* m-hafnium oxide, point defect Li(i), spin magnetic moments of 0 and 1 μB in charge states +1 and 0, respectively: HSE06 (remark: one charge is never the lowest (negative U); such energies were too low in their lab check) vertical photoionization energy (electron release from charge 0) 1.28 eV
* short-circuited CoSi2/o-Hf0.5Zr0.5O2/CoSi2 heterostructure (polar Pca2_1 phase, Si-terminated electrodes, all layers (001)-oriented), 12 cation planes thick, ordered alloy, fluorite-type CoSi2 strained to fit the film, abrupt single-domain model, polarization counted from cubic fluorite, at the interface that the polarization points away from: r2SCAN+rVV10 (remark: not checked against measurements; the electrode is strained by up to 5.1%) distance from the film's outermost cations to the electrode's first plane 2.85 Å, buckling of the electrode's first plane 0.10 Å, Bader charge of the nearer half of the electrode 4.17 e/nm², mean Bader charge of the film's outermost O -1.50 e, greatest height of the film's O beyond its outermost cations 1.22 Å
* W(110) (clean surface), reaction Hf(NMe2)4 → C8H23HfN4* + H* (by C-H scission; Hf(NMe2)4 = tetrakis(dimethylamido)hafnium) at a full inhibitor layer of acetic acid (bound by AcOH → C2H3O2* + ½ H2; 7.4 per nm²), less one molecule per cell,, slab cell with a surface area of 1.48 nm²: rev-vdW-DF2//r2SCAN+rVV10 (remark: not checked against measurements) transition-state energy (relative to the separated reactants) 1.90 eV, activation barrier (from the adsorbed state) 2.34 eV, shift of the transition-state energy by the inhibitor (inhibited less uninhibited surface, each at its best site) 4.94 eV
* monoclinic zirconia, point defect Ru(Zr): r2SCAN with HSE06 band edges (remark: a further charge may be stable) lowest stable charge -4 e
* beta-Si3N4 (space group P63/m), vacancy of N, charge +2, spin 1/2, on the N site with 3 Si at a mean 1.73 Å, about Cs symmetry, nucleus: Si with 4 N at 1.72 to 1.76 Å, 2.96 Å from the atom with the most spin, mean of 4 alike: r2SCAN on HSE06 geometries (remark: this charge is never the stable one; the isotropic part lacks core polarization) isotropic ²⁹Si hyperfine coupling a -5.59 MHz, axial ²⁹Si hyperfine coupling b (A∥ = a + 2b) -0.36 MHz
* ZnInGaO4 (space group R3m), Zr on Ga's site, with the pure elements as reservoirs: HSE06 (remark: a hybrid suits this metal reservoir poorly; not checked against measurements) formation energy with Fermi level in mid gap -4.66 eV, most stable charge with Fermi level in mid gap 1 e, formation energy with Fermi level at valence band top (charge +1) -6.17 eV
* an isolated pair of neutral F and Pt atoms, lowest electronic state found, head-on collision, by centre-of-mass energy: scalar-relativistic r2SCAN (remark: not checked against measurements; lacks spin-orbit coupling, which matters here) distance of closest approach (at 1 eV) 1.451 Å, distance of closest approach (at 3 eV) 1.403 Å, distance of closest approach (at 10 eV) 1.294 Å, distance of closest approach (at 30 eV) 1.138 Å, distance of closest approach (at 100 eV) 0.920 Å, distance of closest approach (at 300 eV) 0.711 Å
* a shorted capacitor of wurtzite Al0.75Sc0.25N (0001) between B-ended ZrB2(0001) electrodes, 8 cation planes thick, ordered alloy with zigzag chains of the rarer cation, AlB2-type ZrB2 strained to fit the film, abrupt single-domain model, planes counted from the interface that the polarization points away from: r2SCAN+rVV10 (remark: not checked against measurements) mean cation Bader charge in cation plane 7 2.26 e, mean cation Bader charge in cation plane 8 2.22 e
* α-cristobalite SiO2(101) with 4.9 single silanols per nm², reaction O-GaEt2* + H2O → O-GaEt(OH)* + C2H6 (co-reactant's ligand exchange; following O-H* + GaEt3 → O-GaEt2* + C2H6; the grafted Ga is bonded to one O and one OH of the surface), 1.63 nm² cell: r2SCAN+rVV10 lower bound on the transition state's imaginary frequency 1145 cm-1
* amorphous In-Zn-O with In:Zn = 1:1, Zn atom (bonded to 4 O; 3.43 Å from the defect) at an O vacancy holding one H (charge +1; as H on metal; the missing O was bonded to 4 In; nearest metals In at 2.1 Å, In at 2.1 Å, In at 2.4 Å, In at 2.5 Å and In at 3.6 Å): HSE06 on r2SCAN geometries (remark: such values missed their lab check; a learned potential made the glass) quadrupole coupling C_Q of ⁶⁷Zn 14.2 MHz
* SiH4 adsorbed on Ir(111) precovered with 3.1 acac per nm², 1.61 nm² cell, acac: acetylacetonate: rev-vdW-DF2 (remark: this method missed its lab check on clean surfaces; a pose with a barely broken bond is lower; an adsorbed state may be short-lived; it may split as it lands; the layer has a lower arrangement that the search missed; the search may have missed a lower arrangement of the layer) adsorption energy (negative if bound) -0.21 eV
* La on Ti's site in a stack of monoclinic ZrO2(010) between TiN(001) electrodes with 5.5 more O per nm², site in the electrode's interface layer (interface 1), CN(N) = 5, CN(O) = 1, 9.2×10¹³ cm⁻²: LAK (remark: one site in one model; not checked against measurements) formation energy at the electrode's Fermi level (against double hcp La and hcp Ti) 1.36 eV
* carbon (space group #227), compression ∥ [110], all other σij = 0: r2SCAN volume change (at 0.8% compressive strain) -0.7 %, volume change (at 2% compressive strain) -1.8 %, volume change (at 4% compressive strain) -3.5 %, volume change (at 6% compressive strain) -5.3 %, volume change (at 8% compressive strain) -7.1 %, volume change (at 10% compressive strain) -8.9 %
* gaseous AlH(SH), name: hydrido(sulfanyl)aluminium: r2SCAN-D4//ωB97X-D3(BJ) (remark: not checked against measurements) vertical ionization energy 8.08 eV, adiabatic ionization energy 7.29 eV, vertical electron affinity 0.94 eV, adiabatic electron affinity 1.35 eV, anion vertical detachment energy 1.65 eV
* pristine (110) surface of NiAl, reaction RuCp2 → C10H9Ru* + H* (by C-H scission; RuCp2 = bis(cyclopentadienyl)ruthenium), A = 0.92 nm², P = 10 Pa: transition-state theory on rev-vdW-DF2//r2SCAN+rVV10 (remark: this method missed its lab check on sticking probabilities; assumes that the H is carried off) log10 of the net rate per site in s⁻¹, ignoring competing reactions (150 °C) -2.2, log10 of the net rate per site in s⁻¹, ignoring competing reactions (250 °C) -1.7, log10 of the net rate per site in s⁻¹, ignoring competing reactions (350 °C) -1.3, log10 of the net rate per site in s⁻¹, ignoring competing reactions (450 °C) -1.0
* AlN in the sodium chloride structure with Zn occupying 2.08% of the cation positions and O occupying 2.08% of the anion positions, no applied stress, one SQS realization with cell contents Al47ZnN47O: r2SCAN+rVV10 (remark: this method missed its lab check) energy relative to the wurtzite phase 309.9 meV per formula unit
* SiHF3(a) → SiF3(a) + H(a) on the Rh(211) facet: harmonic transition-state theory on RPBE//rev-vdW-DF2 (remark: the path may rise further; it probably has a faster way to split; only an estimate, as no saddle converged) log10 of the backward rate constant in s⁻¹ (300 °C, per site at unit coverages) 3.0, log10 of the reaction probability per collision from the gas (300 °C) -4.2
* the gas-phase ion-pair formation e⁻ + SiHMe(OEt)2 → SiMe(OEt)2⁺ + H⁻ + e⁻: CCSD(T)//ωB97X-D3(BJ) (remark: not checked against measurements) thermochemical threshold energy at 0 K 9.11 eV
* a Ga dangling bond (backed by three N) near the interface of SiO2 on the polar faces of Al0.25Ga0.75N, 0.6 Å into the Al0.25Ga0.75N from interface 1, the metal face, (0001), of Al0.25Ga0.75N against SiO2, total charge +1, reaction: Ga-H + H on an anion → bare Ga + H2: r2SCAN + harmonic transition-state theory (remark: one path at one site in one model; the reactants have a lower arrangement; only H's modes are counted, with one too many at the saddle; no tunnelling; not checked against measurements) kinetic isotope effect on the forward rate, hydrogen over deuterium (at 125 °C) 2.0, kinetic isotope effect on the forward rate, hydrogen over deuterium (at 400 °C) 1.4
* HF on clean Ru(10-10), molecularly adsorbed at 1.09 per nm²: RPBE (remark: the same calculation in r2SCAN+rVV10 missed its lab check) adsorption energy (negative if bound) -0.14 eV
* HF adsorbed on Si-terminated MnP-type RhSi(011) (axes b < a < c): rev-vdW-DF2 F-H bond length within the adsorbate 0.95 Å
* gas-phase electron-impact dissociative ionization Sc(SH) + e⁻ → SH⁺ + Sc + 2e⁻: r2SCAN-D4//ωB97X-D3(BJ) (remark: not checked against measurements; a ground state's spin is unsure) thermochemical threshold energy at 0 K 13.97 eV
* gallium nitride (space group #186), Ga-site Zr at the (11-20) prism-plane stacking fault, shift vector 1/2[1-101], supercell charge +1: HSE06 on r2SCAN geometries (remark: not checked against measurements) segregation energy (on the site nearest the fault plane, negative if bound) -0.105 eV
* 2H-MoS2 (space group P63/mmc), O on S's site next to a vacancy of S, 2H polytype, at the measured lattice, charge 0: r2SCAN (remark: such values missed their lab check, which had only other elements) initial-state Mo 3d binding-energy shift from the perfect crystal (mean over 3 atoms 1.7 Å from the defect's centre) 0.17 eV, initial-state S 2p binding-energy shift from the perfect crystal (mean over 6 atoms 3.4 Å from the defect's centre) 0.04 eV, initial-state S 2p binding-energy shift from the perfect crystal (mean over 6 atoms 3.6 Å from the defect's centre) 0.06 eV